First-principles data

K2MnV2O7 [No. 113] / r2SCAN+U / rms displacement along one axis at 0 K (K) 0.067 Å / rms displacement along one axis at 0 K (Mn) 0.050 Å / rms displacement along one axis at 0 K (V) 0.044 Å / rms displacement along one axis at 0 K (O) 0.071 Å
HoAgSn [No. 186], holes in the valence band / DFT-HSE06 / Seebeck coefficient at 600 K (doping 1e+18 per cm³) -20 μV/K / Seebeck coefficient at 600 K (doping 1e+19 per cm³) -20 μV/K / Seebeck coefficient at 600 K (doping 1e+20 per cm³) -19 μV/K / Seebeck coefficient at 600 K (doping 1e+21 per cm³) 11 μV/K
Ba2GaSnP [No. 11], holes in the valence band / r2SCAN+SOC (remark: The undoped crystal's own electrons and holes change the coefficient by 10 μV/K or more up to 10¹⁹ per cm³ at 300 K, up to 10²⁰ at 600 K and up to 10²⁰ at 900 K, and the second set's often at heavier doping and lower temperature too. Those values hang on the gap, and on giving electrons and holes the same relaxation time. r2SCAN usually makes a gap too narrow. HSE06 gives these bands a gap of 0.25 eV) / highest power factor over relaxation time (300 K) 5.2 ×10¹⁰ W/(m K² s) / highest power factor over relaxation time (600 K) 12 ×10¹⁰ W/(m K² s) / highest power factor over relaxation time (900 K) 14 ×10¹⁰ W/(m K² s)
Sr2PdF6 [No. 64], 300 K / DFT-r2SCAN / median free path (heat carriers) 37 nm / median speed (heat carriers) 2.3 km/s / median lifetime (heat carriers) 13 ps
Na2TiI6 [No. 14] / r2SCAN+rVV10 / volume 34 Å³/atom
Li2BaSiS4 [No. 121], 300 K / DFT-r2SCAN / lattice thermal conductivity (a) 3.3 W/(m K) / lattice thermal conductivity (b) 3.3 W/(m K) / lattice thermal conductivity (c) 3.0 W/(m K)
low-temperature monoclinic BaBiO3 [P21/c], electrons / r2SCAN+SOC (remark: The undoped crystal's own electrons and holes change the coefficient by 10 μV/K or more up to 10¹⁸ per cm³ at 300 K, up to 10¹⁹ at 600 K and up to 10²⁰ at 900 K, and the second set's often at heavier doping and lower temperature too. Those values hang on the gap, and on giving electrons and holes the same relaxation time. r2SCAN usually makes a gap too narrow. HSE06 gives these bands a gap of 0.60 eV) / Seebeck coefficient at 900 K (doping 1e+18 per cm³) -58 μV/K / Seebeck coefficient at 900 K (doping 1e+19 per cm³) -88 μV/K / Seebeck coefficient at 900 K (doping 1e+20 per cm³) -169 μV/K / Seebeck coefficient at 900 K (doping 1e+21 per cm³) -71 μV/K
distrontium rhodate [No. 142], 600 K / DFT-r2SCAN / median free path (heat carriers) 9.0 nm / median speed (heat carriers) 2.8 km/s / median lifetime (heat carriers) 3.1 ps